First-principles data

compound & space group & method & formation energy [eV per atom] \\
\hline
Zn$_{3}$S$_{2}$Se & Cm & r²SCAN & -0.92 \\